We ran DFT (r2SCAN) on MgHgSn2P4 (I-4) and found that its m*_e along the lightest axis is 0.10 m₀, its largest principal value of the conduction-band effective mass tensor is 0.11 m₀, its CB to CB+1 separation ΔE at the CBM k-point is 1.04 eV, its minimum energy separation to the next conduction band for states near the CBM is 0.96 eV, its magnitude of the exchange splitting of the conduction band edge is 0.00 eV and its effective hole mass m_h* along the direction of smallest mass is 0.53 m₀.